Simulation summary

Within a mean-field microkinetic model on rev-vdW-DF2 (worse than guessing on published processes), thermal ALD of Ru on Ru(0001) using Ru(PF$_{3}$)$_{5}$ and N$_{2}$H$_{4}$ (doses: 10 Pa for 2 s then 100 Pa for 10 s, with 5 s purges) (remark: this model missed its lab check; no growth of Ru; that may be false, as this functional puts deposition too far uphill) is found to have a net Ru GPC at 100 °C of 0.00 atoms/nm², a net Ru GPC at 200 °C of 0.00 atoms/nm², a net Ru GPC at 300 °C of 0.00 atoms/nm² and a net Ru GPC at 400 °C of 0.00 atoms/nm².